Computed values

compound	symmetry	system	functional	remark	result
m-HfO2	-	palladium replacing hafnium (Pd_Hf), in its lowest form at each charge	DD-r²SCAN	not checked against measurements	lowest principal value of the force dipole tensor at defect charge q = -2, Fermi level at the top of the valence band (positive when it dilates the crystal) 1.0 eV; intermediate principal value of the elastic dipole tensor (positive = expansive) for charge state -2, Fermi level at the VBM 8.7 eV; highest principal component of the elastic dipole tensor, P_max (charge state -2, Fermi level at the valence band maximum, positive for expansion of the host) 14.0 eV
M-phase (P21/c) ZrO2 (001) film with 6 layers of metal ions and vacuum on both sides	-	at +3% biaxial strain, bare	HSE06 on r²SCAN+rVV10 geometries	not checked against measurements	surface energy γ (mean of both faces, relative to the equally strained crystal) 1.43 J/m^2; energy difference ΔE relative to the undeformed monoclinic (P21/c) bulk crystal 511.2 meV per cation; energy of the bulk counterpart under the same strain above the strain-free bulk P21/c phase 87.0 meV per cation; magnitude of the vacuum-level step across the film 0.00 eV
a-In–Ga–Zn–O with cation ratio In:Ga:Zn = 4:1:1	-	O atom (of a hydroxyl; neighbours In at 2.18 Å (which has 6 O), In at 2.21 Å (6 O); H at 0.980 Å; 0.98 Å from the defect) at interstitial H (charge -1; as a hydroxyl; nearest metals In at 2.3 Å, Zn at 2.4 Å, In at 2.6 Å, In at 2.7 Å and In at 3.4 Å)	HSE06 on r²SCAN geometries	such values missed their lab check; a learned potential made the glass; it may ionize in a larger cell; metals trap two of the electrons, and in HSE06 such forms are almost never as stable as charge +1; includes a lasting rearrangement of the glass	C_Q (e²qQ/h) of ¹⁷O -5.38 MHz; EFG asymmetry parameter η 0.78
gas-phase reaction Mo(MeCp)(CO)(NO) + HOSiH2OSiH2OH → MoH(OSiH2OSiH2OH)(MeCp)(CO)(NO)	-	second reactant: a molecular model of a pair of neighbouring silanols; surface modeled: silica	PBE0-D3(BJ)//ωB97X-D3(BJ)	not checked against measurements	ΔH of reaction at 298 K -128.2 kJ mol⁻¹
methylated amorphous SiO2 with 2.8 × 10¹⁴ Si-CH3/cm² and 1.4 × 10¹⁴ OH/cm² (SiOCH model)	-	reaction HCOOH → O2CH* + H* (by O-H scission, opening one of the surface's Si-O bonds), 1.45 nm² cell	rev-vdW-DF2//r²SCAN+rVV10	r2SCAN+rVV10 missed its lab check on barriers; one patch of a glass that a learned potential made; the slab may have a lower form	activation barrier from the adsorbed state 1.62 eV; transition-state energy referenced to the reactants at infinite separation 0.89 eV
monoclinic InGaZnO4	P2/m	interstitial gallium (Ga_i), Ga and Zn ordered in rows, charge +2, spin 1/2, about Cs symmetry, nucleus: O with 2 Ga at 1.93 to 2.03 Å and 2 In at 2.27 Å, 3.07 Å from the atom with the most spin	HSE06	this charge is never the stable one	¹⁷O HFC principal value Aii (lowest in magnitude) -70.9 MHz; ¹⁷O principal hyperfine coupling constant (middle by magnitude) -71.0 MHz; largest-magnitude principal value of the ¹⁷O hyperfine tensor -103 MHz; core-polarisation term of the isotropic ¹⁷O HFCC 7.37 MHz
4H-SiC	-	fluorine interstitial paired with the oxygen interstitial (F_i–O_i), in its lowest form at each charge	r2SCAN	not checked against measurements	lowest principal value of the force dipole tensor at defect charge q = +1, Fermi level at the top of the valence band (positive when it dilates the crystal) 16.2 eV; intermediate principal value of the elastic dipole tensor (positive = expansive) for charge state +1, Fermi level at the VBM 19.8 eV; highest principal component of the elastic dipole tensor, P_max (charge state +1, Fermi level at the valence band maximum, positive for expansion of the host) 36.0 eV
reaction Sb(CF3)(g) → Sb(g) + CF3(g)	-	-	ωB97M-V//ωB97X-D3(BJ)	not checked against measurements	0 K bond dissociation energy 2.13 eV
the gas-phase dissociative ionization e⁻ + MoHCl → MoCl⁺ + H + 2 e⁻	-	-	B2GP-PLYP-D3(BJ)//ωB97X-D3(BJ)	not checked against measurements	reaction threshold energy from thermochemistry at 0 K 10.43 eV
O-site Cl dopant in amorphous InGaZnO (In/Ga/Zn = 4/2/3)	-	at an O site originally bonded to In at 2.07 Å, In at 2.10 Å, In at 2.17 Å, Fermi level at the conduction band minimum, against ½Cl2 and ½O2	HSE06 (relaxed in HSE06)	a learned potential made the glass; not checked against measurements; one site in one model	ΔEf (charge +1) 1.15 eV
clean Si(100)-p(2×2) with buckled dimers	-	SiHCl3 adsorbed, 1.18 nm² cell	r²SCAN+rVV10	-	closest approach of the molecule's Cl to any surface Si atom 3.05 angstrom
an interstitial H2 molecule in amorphous In-Ga-Zn oxide (In:Ga:Zn = 5:1:6)	-	Fermi level at the conduction band minimum, against H2 gas	HSE06	a learned potential made the glass; not checked against measurements	standard deviation of the formation energy of intact H2 over void-adjacent sites in charge state 0 0.14 eV